{"formula": "orthorhombic Ti3VC4", "sg": "Cmmm, no. 65", "xc": "r²SCAN", "ρ [g cm⁻³]": 5.14, "energy relative to competing phases [meV/atom]": 14, "cohesive energy (E_coh) [eV atom⁻¹]": 7.01, "D(EF) [per eV per atom]": 0.29}
{"formula": "monoclinic Hf6C5S", "sg": "C2/m, no. 12", "xc": "r²SCAN", "mean atomic volume [Å³ per atom]": 13.3}
{"formula": "Ti2W2C3", "sg": "R-3m", "case": "(10-17) surface", "xc": "r²SCAN", "work function [eV]": 4.09}
{"formula": "HfZrN2", "sg": "R-3m", "case": "interstitial Br", "xc": "r²SCAN", "ΔM_tot of the cell on adding one Br atom [μ_B]": 0.00}